Task: estimate the HSE06 on r²SCAN geometries result for an O atom (bonded to 4 In; 3.39 Å from the defect) at interstitial H (charge -1; as H on metal; nearest metals In at 1.8 Å, In at 1.9 Å, Zn at 2.2 Å, Zn at 3.5 Å and In at 3.5 Å) in amorphous In-Zn oxide (In:Zn = 5:1) (remark: such values missed their lab check; a learned potential made the glass; usually not the lowest form at this charge; the sign means little, as η is near 1).
Answer: ¹⁷O QCC (C_Q) 2.34 MHz

Q: What does r²SCAN+rVV10 on rev-vdW-DF2 geometries give for an ordered monolayer of the thiol C11H24OS (R-SH → RS* + H*, R = 11-hydroxyundecyl, H* on a surface anion) on pristine (10-10) face of AlN (packing density 3.24 molecules/nm², 1 per supercell) (remark: not checked against measurements)?
A: The reaction energy per molecule relative to the uncoated surface and gas-phase molecules (negative = favorable) is -4.04 eV.

Q: What does HISS give for V_O with added N near the a-HfO2/a-SiO2 interface (1.2 Å into the a-HfO2 from interface 1) (remark: one site in one model; the passivant doesn't stay bonded at the defect; includes a wider rearrangement of the stack; an unsure charge correction; the same calculation in HSE06 missed its lab check)?
A: The (+5/+2) charge transition level above the VBM of amorphous HfO2 is 2.08 eV.

Q: What does PBEsol on HSE06 geometries give for magnesium at the hafnium position (MgHf) in ferroelectric orthorhombic HfO2 (charge -1, spin 1/2, about C1 symmetry, nucleus: O with 3 Hf at 2.05 to 2.15 Å, 2.76 Å from the atom with the most spin) (remark: this charge is never the stable one; the electron may be partly the host's own)?
A: The ¹⁷O isotropic hyperfine coupling constant is -3.67 MHz, the anisotropic ¹⁷O hyperfine coupling constant b (A∥ = a + 2b) is -4.90 MHz, the electric quadrupole interaction constant eQV_zz/h of O-17 is 2.08 MHz and the Voronoi atomic spin population ρ is 0.029 electrons.